DFT results

Q: What does r²SCAN+rVV10 give for Ag adatom on Ag(1 ML)/Mo(110), pseudomorphic (remark: this method missed its lab check on metal adatoms; the clean slab's structure differs between functionals; the added element's arrangement is assumed)?
A: The adatom adsorption energy, E_ads = E(slab+atom) − E(slab) − E(atom) is -2.611 eV.

Q: What does ωB97M(2)//PBE0-D3(BJ) give for the gas-phase reaction Sn(tBu)Cl3 → SnHCl3 + Me2C=CH2 (remark: not checked against measurements)?
A: The ΔH‡_298K for a single step is 322.3 kJ/mol.

Task: estimate the HSE06 result for monoclinic hafnia (P2_1/c, monoclinic) (fourfold-coordinated O site).
Answer: d(O–Hf) to the closest Hf atom 2.13 Å, bond-stretching force constant k between O and its nearest Hf neighbor 3.8 eV/Å², distance between O and its 2nd closest neighboring Hf atom 2.15 Å, O–Hf stretching force constant for the 2nd nearest Hf atom 3.6 eV/Å², d(O–Hf) for the 3rd nearest Hf atom 2.22 Å and O–Hf bond-stretching force constant k (3rd closest Hf atom) -0.2 eV/Å²

Task: estimate the CCSD(T)//PBE0-D3(BJ) result for the gas-phase reaction MgCl(NMe2) → MgCl + NMe2 (remark: not checked against measurements).
Answer: bond dissociation energy at 298 K (as an enthalpy) 283.7 kJ/mol

Q: What does r²SCAN+rVV10 give for one CO2 molecule in glassy SiO2 of low density (at the top of the barrier for crossing a ring of 9 Si and 9 O at one periodic cell's bottleneck, centred 2.83 Å from the nearest atom of the undisturbed structure, closest gas–glass contact C–O 2.89 Å) (remark: the glass is a bond-switching model)?
A: The highest harmonic frequency from the guest-only partial Hessian is 2410 1/cm, the 2nd highest harmonic frequency from the guest-only partial Hessian is 1350 1/cm, the 3rd highest guest harmonic frequency in the frozen-host approximation is 640 1/cm, the 4th highest harmonic frequency of the guest (host atoms fixed) is 630 1/cm, the 5th highest harmonic frequency of the guest (host atoms fixed) is 140 1/cm and the 6th highest harmonic frequency of the guest (host atoms fixed) is 130 1/cm.

Task: estimate the r2SCAN result for Sc at the Σ9 (221)[1-10] symmetric tilt grain boundary in fcc Cu (substituting for Cu, 2.61 solute atoms per nm²) (remark: the solute changed the boundary's structure).
Answer: minimum Sc–Cu separation 2.47 Å, q_Bader(Sc solute) 1.58 e and normal expansion relative to the clean grain boundary 0.17 Å

Q: What does rev-vdW-DF2//r²SCAN+rVV10 give for the reaction [C2H3O2]* + Hf(NMe2)4 → NMe2* + [C2H3O2]Hf(NMe2)3* (Hf(NMe2)4 = tetrakis(dimethylamido)hafnium) at a full inhibitor layer of acetic acid (bound by AcOH → C2H3O2* + ½ H2; 7.6 per nm²) on pristine Ru(0001) (1.57 nm² periodic slab model) (remark: not checked against measurements; from a constrained structure, not a true saddle; its electronic state is in doubt)?
A: The TS energy relative to separated reactants is 4.78 eV and the activation barrier from the adsorbed state is 5.27 eV.

Task: estimate the rev-vdW-DF2 result for SiH3SiH2 adsorbed on Si-terminated tetragonal MoSi2(112) precovered with 4.0 N(CH3)2 per nm² (1.24 nm² cell).
Answer: shortest Si(adsorbate)–Si(surface) bond length 2.40 Å, d_Si–H of the adsorbed species 1.50 Å and adsorbate Si–Si bond length 2.36 Å

Q: What does LDA on r²SCAN+rVV10 geometries give for Lu in place of Al at the 180° domain wall on (11-20) in wurtzite AlN (the armchair inversion boundary, charge 0, one defect per 107 Å² of wall) (remark: not checked against measurements)?
A: The defect-to-DW binding energy (positive means attraction) is 0.021 eV and the absolute energy difference between the two domains is 0.000 eV.

Q: What does r2SCAN give for F on O's site in amorphous In-Ga-Zn oxide (In:Ga:Zn = 3:1:1) (at an O site originally bonded to Ga at 1.83 Å, In at 2.07 Å, In at 2.20 Å, Fermi level at the conduction band minimum, against ½F2 and ½O2) (remark: a learned potential made the glass; not checked against measurements; one site in one model)?
A: The formation energy of the defect in the +1 charge state is -1.27 eV.

Task: estimate the optB88-vdW//r²SCAN+rVV10 result for the reaction O-H* + SiH3(nBu) → O-SiH2(nBu)* + H2 (SiH3(nBu) = butylsilane) on amorphous Al2O3 with 7.2×10¹⁴ OH/cm² (1.11 nm² periodic slab model) (remark: not checked against measurements; one patch of a glass that a learned potential made; the slab has a lower form).
Answer: reaction energy to the adsorbed products, relative to the separated reactants -1.31 eV, ΔEr for non-interacting reactants going to non-interacting products -1.17 eV and energy cost of desorbing the volatile by-product 0.14 eV

Q: What does r2SCAN give for an O atom (bonded to 2 In and 1 Ga; 3.03 Å from the defect) at interstitial H (charge +1; as a hydroxyl; nearest metals Ga at 2.3 Å, In at 2.6 Å, Ga at 2.6 Å, Zn at 2.7 Å and Ga at 2.9 Å) in InGaZnO4 (amorphous) (remark: not checked against measurements; a learned potential made the glass; without the cell's charged background, about 0.2 eV higher per unit of positive charge; with the core hole its sign may differ)?
A: The O 1s binding energy shift in the initial-state approximation, relative to the O mean in the pristine film is 0.12 eV and the ΔEB(O 1s, initial state) with respect to the same site in the defect-free cell is 0.11 eV.

Q: What does HISS give for an interstitial O2 molecule in amorphous In-Ga-Zn oxide (In:Ga:Zn = 2:1:3) (at a site beside a void where it rests at charge 0 as a triplet O2 molecule, with O bonded to In at 2.63 Å, and O bonded to no metal) (remark: a learned potential made the glass; not checked against measurements, and a related check on crystals missed; one site in one model)?
A: The effective U parameter (correlation energy) is -0.10 eV.

Task: estimate the r²SCAN on HSE06 geometries result for a W-on-Si substitution in 4H-silicon carbide (4H polytype, charge +1, spin 1/2, on the quasi-cubic site of Si, about Cs symmetry, nucleus: C with 3 Si at 1.89 to 1.91 Å and 1 W at 2.01 Å, 2.01 Å from the atom with the most spin) (remark: in a test radical the isotropic part was over 25% off the all-electron value).
Answer: carbon-13 contact hyperfine coupling -12.1 MHz and dipolar ¹³C hyperfine coupling constant T (A∥ = a_iso + 2T) 1.71 MHz

Q: What does ωB97X-D3(BJ) give for the transition state of the gas-phase reaction RuCp2 + SiF(OSiH3)3 → RuCpF + Si(OSiH3)3(cyclo[CHCHCHCHCH]) (singlet path, step 1 of 2; second reactant: a molecular model of a fluoride; surface modeled: silica)?
A: The Ru–C separation for the bond that undergoes scission in the reaction is 2.19 Å, the Ru-C Mayer bond order (bond broken by the reaction) is 1.96, the Si–F separation for the bond that undergoes scission in the reaction is 1.69 Å, the Si-F Mayer bond order (bond broken by the reaction) is 0.77, the Ru-F internuclear distance for the bond formed in going from reactants to products is 2.37 Å and the Mayer bond index of the Ru-F bond that the reaction creates is 0.12.

Task: estimate the harmonic transition-state theory on optB88-vdW//rev-vdW-DF2 result for the reaction CH3CHC* → CH2CHC* + H* on Co(0001) (remark: the same calculation in rev-vdW-DF2 missed its lab check on barriers).
Answer: log10(k1/s⁻¹), forward step, T = 200 °C 4.0, log10(k1/s⁻¹), forward step, T = 300 °C 5.5, log10(k1/s⁻¹), forward step, T = 400 °C 6.6 and log10 kb (s⁻¹ per site, unit coverages) at 300 °C 6.1